Calculated properties

the gas-phase reaction SnF4(OH2) → SnF4 + H2O by a collision-limit estimate on PBE0-D3(BJ) (remark: not checked against measurements) → log10(k∞,max/s⁻¹) at 200 °C 9.1, log10(k∞,max/s⁻¹) at 300 °C 10.3, log10(k∞,max/s⁻¹) at 400 °C 11.2